First-principles data

When a free-standing (001) film of 12 cation layers cut from polar orthorhombic (Pca21) Hf0.5Zr0.5O2 (polar axis c, Hf and Zr in alternate planes, with 1 × (F⁻ added on the positive face and O replaced by F on the negative face) per 26 Å² cell) is calculated with PBEsol on r2SCAN+rVV10 geometries (remark: not checked against measurements), the surface formation energy (mean of both faces, relative to the crystal and free HF and H2O at 0 K) is 1.0 J/m², the E_form referenced to monoclinic P21/c bulk and free molecular HF and H2O at 0 K is 198.0 meV per cation, the polymorph energy of the bulk from which the slab was cut, measured from the monoclinic (P21/c) bulk is 55.8 meV per cation and the vacuum level step across the film (positive-polarization side minus negative-polarization side) is -0.49 eV.
We ran DFT-r2SCAN on Mo on Si's site in HfSiO4 (I41/amd) (remark: the spin is unsure) and found that its local magnetic moment on the Mo atom in charge state +1, within its PAW sphere is 0.74 μ_B, its local magnetic moment on the Mo atom in charge state 0, within its PAW sphere is 1.52 μ_B, its local magnetic moment on the Mo atom in charge state -1, within its PAW sphere is 2.29 μ_B, its local magnetic moment on the Mo atom in charge state -3, within its PAW sphere is 2.33 μ_B and its local magnetic moment on the Mo atom in charge state -4, within its PAW sphere is 1.45 μ_B.
When a substitutional Ge impurity at the Zr site (Ge_{Zr}) in monoclinic ZrO2 (P21/c) (ground-state structure at each charge state q) is calculated with DFT-HSE06 (remark: not checked against measurements), the Ω_rel at q = 0 is -3.7 Å3, the rate of change of formation energy with (001) in-plane biaxial tensile strain at charge 0 is 186 meV/% and the formation energy change per unit tensile strain under [100] uniaxial stress, defect charge 0 is 34 meV/%.
When the reaction C2H2(g) → C2H2* (addition to dangling bonds; one C atom bonds to each site) at two neighbouring rebonded atoms at a step's foot (bare Si and bare Si) on otherwise H-terminated Si(001)-(2×1) with rebonded SB steps (periodic surface cell, 4.73 nm²) is calculated with r2SCAN+rVV10, the distance between C and Si at the transition state, the shorter of two bonds the reaction forms is 1.92 Å, the TS bond distance C-Si, longer of the two bonds formed in the reaction is 3.14 Å and the lower bound on ν_imag at the transition state is 470 cm^-1.
We ran transition-state theory on rev-vdW-DF2//r2SCAN+rVV10 on the reaction [C4H9S]* + Mo(cht)(CO)3 → [C4H9S]Mo(cht)(CO)2* + CO (Mo(cht)(CO)3 = tricarbonyl(cycloheptatriene)molybdenum) at a full inhibitor layer of butanethiol (bound by BuSH → C4H9S* + ½ H2; 5.9 per nm²), less one molecule per cell, on bare Mo(110) (1.54 nm² cell, gas at 10 Pa) (remark: not checked against measurements; a structure isn't fully relaxed; from a constrained structure, not a true saddle; with estimated vibrations) and found that its log10(k/s⁻¹) from the adsorbed state at 250 °C is -36.4.
When aqueous Ge–H oxidation of GeF3-H with peracetic acid as the oxidant (explicit solvation by 3 extra waters, 1 molar etchant, oxidation in more than one elementary step) is calculated with PBE0-D3(BJ)/SMD//B3LYP-D4 (remark: this method missed its lab check), the G_rel of the reactant complex (RC) at 25 °C, with the infinitely separated reactants set to zero is 32.8 kJ/mol, the ΔG for forming the first intermediate, an adduct, from the separate reactants at 25 °C is 10.5 kJ/mol, the ΔG of TS2 vs. separated reactants (Ge–O formation, 25 °C) is 32.1 kJ/mol, the ΔG of the second intermediate vs. separated reactants (adduct, 25 °C) is 22.3 kJ/mol, the Gibbs energy of the third transition state relative to the separated reactants (Ge-O forms, H-O forms, Ge-H breaks, O-O breaks and 2 H transfers, 25 °C) is 91.4 kJ/mol and the G(product complex) − G(separated reactants) at 25 °C is -380.5 kJ/mol.
We ran RPBE on an isolated Mn adatom on clean β-Mo2N(001) (remark: the same calculation in r2SCAN+rVV10 missed its lab check on barriers) and found that its surface migration energy by the hopping mechanism, easiest direction is 0.461 eV.
When a Ga atom (with a share of the trapped electrons; neighbours O at 1.92, 1.93, 2.00 and 2.15 Å; nearest metal Ga at 2.44 Å; 1.85 Å from the defect) at an O vacancy (charge 0; the missing O was bonded to 3 Ga; nearest metals Ga at 1.5 Å, Ga at 1.8 Å, Ga at 2.1 Å, Ga at 3.2 Å and Ga at 3.5 Å) in amorphous In-Ga oxide (In:Ga = 1:5) is calculated with HSE06 on r2SCAN geometries (remark: such values missed their lab check; a learned potential made the glass; the sign means little, as η is near 1), the ⁷¹Ga quadrupole coupling constant (C_Q) is -26.8 MHz and the quadrupole asymmetry parameter η is 0.89.
We ran HISS + transition-state theory with r2SCAN prefactors on hydrogen interstitial defect in a-In-Ga-O, In/Ga = 3/1 (180-atom model no. 2) (remark: a learned potential made the glass; the activation energy is too high, to judge by measurements) and found that its Arrhenius E_a of defect diffusivity D, charge +1, 100–400 °C is 1.26 eV and its lg(D_0 / cm² s⁻¹), charge state +1, Arrhenius fit over 100–400 °C is -1.4.
When the recoil ejection of O from the surface of α-quartz SiO2(0001) with 9.7 F per nm² (O bonded to 2 Si atoms of the slab and 1.87 Å lower than the highest atom, initial velocity along the outward normal, 1.44 nm² supercell, T = 0 K) is calculated with PBEsol on r2SCAN geometries (remark: not checked against measurements), the energy required to fully detach neutral O without re-optimisation of any atomic positions is 9.66 eV.
We ran r2SCAN+rVV10 on a shorted capacitor of monoclinic (P21/c) Hf0.5Zr0.5O2 (001) between Si-ended CoSi2(001) electrodes (8 cation planes thick, ordered alloy, clamped to the polar phase's lattice, twofold axis a along the polar phase's long axis, fluorite-type CoSi2 strained to fit the film, abrupt single-domain model) (remark: not checked against measurements; the electrode is strained by up to 5.1%) and found that its energy measured from that of the same MIM capacitor with a polar film is -14 meV per formula unit and its part of the energy relative to the polar capacitor that comes from the two interfaces and the field is 0.20 J/m².
When the Si-terminated (210) surface of TiSi (indexed with b < c < a) with a layer of adsorbed H atoms (cell cross-section 0.97 nm^2) is calculated with RPBE//rev-vdW-DF2 (remark: not checked against measurements), the integral formation energy per adsorbate at 14.4 nm⁻², referred to gaseous H2 is 0.04 eV, the integral formation energy per adsorbate at 16.4 nm⁻², referred to gaseous H2 is 0.05 eV, the integral formation energy per adsorbate at 20.5 nm⁻², referred to gaseous H2 is 0.07 eV and the integral formation energy per adsorbate at 23.6 nm⁻², referred to gaseous H2 is 0.09 eV.